First-principles data

Crystal, Symmetry, Case, Theory, Remark, Result
Ga₂PtTe₇V₂, #160, temperature: 300, r2SCAN+D4, without scattering by spins, mean lattice thermal conductivity with one isotope of each element at 300 K by the Boltzmann equation in r2SCAN 10.27 W/(m K)
LiAlTiO4, Pnma, -, r2SCANh, -, calculated band gap 4.23 eV